r2SCAN+D3(BJ) run on C3H5AuFN (space group P21/m) finished: lowest optical phonon frequency at Γ (imaginary shown as negative) = 33.39 cm-1
DFT-HSE06 run on SnLiNaTeO6 (space group R3) finished: calculated minimum direct energy gap = 4.771 eV, median optical transition energy = 11.62 eV